First-principles data

Q: What does binary-encounter-Bethe (BEB) theory on Hartree-Fock orbitals with an ωB97M-V threshold give for gaseous ScCl2(OSiMe3) (name: dichloro(trimethylsiloxo)scandium) (remark: not checked against measurements)?
A: The total electron-impact ionization cross section at 100 eV is 21.5 Å², the total electron-impact ionization cross section at 200 eV is 17.0 Å², the total electron-impact ionization cross section at 500 eV is 9.93 Å² and the total electron-impact ionization cross section at 1000 eV is 6.01 Å².

Q: What does PBEsol on HSE06 geometries give for Mg on Hf's site next to Nb on Hf's site in monoclinic HfO2 (space group P21/c) (charge -2, spin 1/2, about C1 symmetry, nucleus: Nb with 7 O at 1.92 to 2.31 Å, part of the defect and with the most spin) (remark: transition-metal guests' couplings missed their lab check; the orbital term is left out, and may be large)?
A: The axial ⁹³Nb hyperfine coupling b (A∥ = a + 2b) is 99.3 MHz.

Q: What does B3LYP-D4/C-PCM give for the third transition state in the aqueous cleavage of the Ge-Si bond of Ge(OH)2-Si on an edge of a ten-atom cage cut from silicon and capped with H, as on a (100) face, with Si elsewhere (a cluster model of SiGe) by HF (3 further explicit waters, etchant at 1 mol/L, associative path; at this point: 2 H transfers)?
A: The Ge-Si distance (bond to the leaving group) is 4.168 Å and the magnitude of the imaginary frequency is 1226 cm-1.

Task: estimate the r2SCAN result for an indium-on-arsenic antisite (InAs) in CuAu-type InGaAs2 (an ordered alloy, in its lowest form at each charge) (remark: the spin is unsure; not checked against measurements).
Answer: relaxation volume (charge +2, Fermi level at the valence band top) 19.3 Å³, relaxation volume (charge +2, Fermi level at the conduction band bottom) 50.0 Å³, slope of the formation energy with tensile biaxial strain in the (001) plane (charge +2, Fermi level at the valence band top) -164 meV/%, slope of the formation energy with tensile strain under uniaxial stress along [100] of the tetragonal cell (charge +2, Fermi level at the valence band top, minimum over orientations) -153 meV/% and slope of the formation energy with tensile strain under uniaxial stress along [100] of the tetragonal cell (charge +2, Fermi level at the valence band top, maximum over orientations) -8 meV/%

Q: What does r2SCAN give for a vacant Ga site at the Sb-core 90° Shockley partial dislocation in cubic gallium antimonide GaSb (space group No. 216) (Burgers vector 1/6⟨112⟩, line along ⟨110⟩, glide plane (111), core structure: glide set, with the double-period reconstruction, one defect per 17.3 Å of line) (remark: not checked against measurements)?
A: The transition level above the bulk valence band (0/-1, in the bulk) is 0.06 eV, the transition level above the bulk valence band (-1/-2, in the bulk) is 0.15 eV and the transition level above the bulk valence band (-2/-3, in the bulk) is 0.28 eV.

Q: What does transition-state theory on RPBE//r2SCAN+rVV10 give for the etch step *IrF5 + *F → IrF6(g) (the Ir is an adatom, and takes F from the terrace) on Ir(111) with 8.8 F per nm² on its terrace (1.02 nm² cell) (remark: not checked against measurements; a lower path may exist; a structure isn't fully relaxed; its electronic state is in doubt; the path was followed in a higher electronic state)?
A: The log10 of the rate constant of crossing the barrier in s⁻¹ (25 °C) is -5.5, the log10 of the rate constant of crossing the barrier in s⁻¹ (250 °C) is 2.5 and the log10 of the rate constant of crossing the barrier in s⁻¹ (600 °C) is 6.8.

Task: estimate the HSE06+D3(BJ)//r2SCAN+rVV10 result for a single Si adatom on Si(100)-(2×1), with one Cl on each dimer atom (remark: not checked against measurements; the adatom is metastable, as it's lower once it enters or rearranges the surface; D3's coefficients switch near this geometry).
Answer: adsorption energy from the free atom (negative if bound) -2.143 eV

Task: estimate the harmonic transition-state theory on RPBE//rev-vdW-DF2 result for scission of surface-bound CH3N(CH)CHCH into surface-bound CH3NCH and C2H2 on the Co/Si termination of CoSi2(110).
Answer: log10 of the forward rate constant in s⁻¹ (200 °C) -0.4, log10 of the forward rate constant in s⁻¹ (300 °C) 1.8, log10 of the forward rate constant in s⁻¹ (400 °C) 3.4 and log10 of the backward rate constant in s⁻¹ (300 °C, per site at unit coverages) -1.6

Q: What does r2SCAN ΔSCF on r2SCAN+rVV10 geometries give for an O atom (in C6H5CoO; bonded to C, and to Ti of the surface) of the adsorbed product of the step CoCp(CO)2 → Co(C5H5)(CO)* + CO* on clean TiN(100) (coverage 0.86 per nm²) (remark: its lab check passed, but had no case like this; the product may have lower forms)?
A: The core-level O 1s binding energy (from the Fermi level, calibrated to one measured line) is 532.22 eV.

Task: estimate the r2SCAN+rVV10 result for WS2 (space group P63/mmc) (2H polytype, in shear on (10-10) along [-12-10], other stresses relaxed) (remark: past the first instability in r2SCAN+rVV10).
Answer: strain normal to the plane (at 14% shear strain) 2.0 %, strain normal to the plane (at 17.5% shear strain) 3.0 %, strain normal to the plane (at 21% shear strain) 4.1 %, strain normal to the plane (at 24.5% shear strain) 5.2 % and strain normal to the plane (at 28% shear strain) 6.3 %

Task: estimate the TASK on r2SCAN geometries result for diamond (Fd-3m) with Sn on 3.12% of the C sites (5.5×10²¹ cm⁻³) (periodic array of neutral dopants, at the undoped r2SCAN lattice, no spin-orbit coupling) (remark: not checked against measurements).
Answer: shift on doping of the lowest level into which the valence band edge splits -1.656 eV, spectral weight of the lowest level into which the valence band edge splits 26 %, shift on doping of the second-lowest level into which the valence band edge splits 0.795 eV and spectral weight of the second-lowest level into which the valence band edge splits 64 %

Task: estimate the HSE06 (relaxed in HSE06) result for Cl on O's site in amorphous InGaZnO4 of low density (5.24 g/cm³) (at an O site originally bonded to Ga at 1.86 Å, Ga at 1.90 Å, Zn at 2.03 Å, Zn at 2.27 Å, Fermi level at the conduction band minimum, against ½Cl2 and ½O2) (remark: a learned potential made the glass; not checked against measurements; one site in one model; it settled at another place or with other bonds; includes a lasting rearrangement of the glass).
Answer: formation energy (charge +1) 1.69 eV